Compound  Symmetry  Case  Method  Remark  Result
PdNi  #156  (11-20) slab, 7.9 Å thick film  HISS  doubtful: the run may have ended in a false, metastable or unconverged electronic or spin state  magnetization M 0.53 μB/atom
PdPt₃P₂Te₆  #12  -  MACE-MPA-0 (machine-learned potential)  -  volume 24.6 A^3/atom
Sc10Sn3Sb3  P-62m  neutral Sn vacancy, 32-atom cell, from the pure elements  DFT-r2SCAN  -  E_f 3.59 eV
HfNiSi₂  #129  Pt substitutional on Ni (Pt_Ni), 1 of 8 replaced  DFT-r2SCAN  -  a 3.680 Å; cell parameter along the c axis 8.831 Å; average distance from the dopant site to its 12 nearest neighbors 2.660 Å; volume change per atom 1.228 %